Computed values

Task: estimate the LAK on r2SCAN geometries result for a Ga atom (bonded to 5 O; 3.54 Å from the defect) at an O vacancy holding one H (charge +1; as H on metal; the missing O was bonded to 3 Ga; nearest metals Ga at 1.6 Å, Ga at 2.0 Å, Ga at 3.0 Å, Ga at 3.1 Å and Zn at 3.3 Å) in amorphous Ga-Zn oxide (Ga:Zn = 5:1) (remark: such values missed their lab check; a learned potential made the glass; includes a lasting rearrangement of the glass).
Answer: ⁷¹Ga quadrupole coupling constant (C_Q) 26.1 MHz